Calculated properties

formula & space group & case & theory & remark & isotropic ⁷³Ge hyperfine constant [MHz] & b(⁷³Ge) (hyperfine tensor with A∥ = a + 2b) [MHz] \\
\hline
diamond-cubic Ge & Fd-3m & vanadium (V, which isn't a vacancy) on Ge's site, at the measured lattice, charge -1, spin 1, about Td symmetry, nucleus: Ge with 4 Ge at 2.44 to 2.45 Å, 6.19 Å from the atom with the most spin, mean of 12 alike & DD-PBE0 on HSE06 geometries & the isotropic part lacks core polarization & 0.89 & 0.08 \\